First-principles data

DFT-HSE06 run on Ca2CdS3 (space group P-3m1) finished: theoretical Eg (direct) = 3.92 eV
DFT-r2SCAN run on Re4Nb3HfC2 (space group P4mm) finished: theoretical band-gap energy = 0.00 eV